{"formula": "AlBNP", "sg": "Pmc2_1", "case": "point defect Ge_B, site fraction 1/8", "xc": "MACE-MPA-0 (machine-learned potential)", "substitution energy E_sub [eV]": 1.06}
{"formula": "Ta5B2Ge", "sg": "Fmmm", "case": "point defect Hf_Ta (4-fold site), site fraction 1/20", "xc": "rMS-RPBEl", "remark": "doubtful: it includes the strain energy of another functional's geometry", "substitution energy E_sub [eV]": 0.88}
{"formula": "Ga3PdSc4", "sg": "P4/mmm", "case": "(110) slab, t_film = 11.7 Å", "xc": "optB88-vdW", "calculated energy band gap [eV]": 0.00}
{"formula": "CdPb2SSe2", "sg": "I4mm", "case": "neutral point defect V_S, cell size N_atoms = 30", "xc": "HSE", "calculated largest Eg near the Fermi energy [eV]": 0.920, "calculated HOMO-LUMO energy gap ΔEHL [eV]": 0.920}